First-principles data

At the optB88-vdW//r2SCAN+rVV10 level, the reaction C4H10O3P* → C4H10O2P* + O* at a full inhibitor layer of butylphosphonic acid (bound by BuPO3H2 → PC4H10O3* + ½ H2; 5.9 per nm²) on clean Mo(110) surface (simulation cell cross-section 1.54 nm²) (remark: r2SCAN+rVV10 missed its lab check on layers' densities and losses; a structure isn't fully relaxed; other bonds change too) shows an activation energy of 1.45 eV.

At the rev-vdW-DF2//r2SCAN+rVV10 level, the etch step (*Ge)2GeF2 → the surface without it + GeF2(g) (GeF2 leaving; once the site has reacted with 1 F2) on Si₀.₅Ge₀.₅(100)(2×1) with one F per dimer atom (1.22 nm^2 surface supercell) (remark: r2SCAN+rVV10 missed its lab check on barriers; one random arrangement of the alloy) shows an activation barrier of 0.90 eV, a reverse activation energy from an intermediate of 0.60 eV and a max_(i<j) (E_j − E_i) along the reaction path, including desorption of 1.45 eV.